monoclinic ZrTa2Ga9 (C2/m) by SevenNet-0 (machine-learned potential) → G_H 22.97 GPa, modulus of elasticity (Hill average) 64.33 GPa
WMoC (P21/c) by PET-MAD-S 1.6 (machine-learned potential) → G_H 115.0 GPa, modulus of elasticity (Hill average) 305.4 GPa
orthorhombic ordered Cd0.25Zn0.75Se0.5Te0.5 (Cmm2) by PET-OMAD-S (machine-learned potential) → G_H 21.37 GPa, modulus of elasticity (Hill average) 56.35 GPa
orthorhombic ordered Ba0.75Sr0.25SnO3 (Pmm2) by rigid-ion Morse (force field) (remark: doubtful) → G_H 91.88 GPa, modulus of elasticity (Hill average) 229.9 GPa, highest Gamma-point phonon wavenumber of the calculated cell 833.8 cm-1, mixing enthalpy with respect to Imma SrSnO3 and Imma BaSnO3 1.937 meV/atom, ν_H 0.251, longitudinal sound velocity v_l (polycrystalline) 6.301 km s⁻¹